- hexagonal La2O3 (P-3m1), Co_La center, charge -2, spin 1, about C1 symmetry, nucleus: La with 7 O at 2.38 to 2.76 Å, 4.78 Å from the atom with the most spin: DD-PBE0 on HSE06 geometries (remark: hardly checked against measurements for such a metal; the isotropic part lacks core polarization) isotropic ¹³⁹La hyperfine coupling a 4.79 MHz, axial ¹³⁹La hyperfine coupling b (A∥ = a + 2b) 0.73 MHz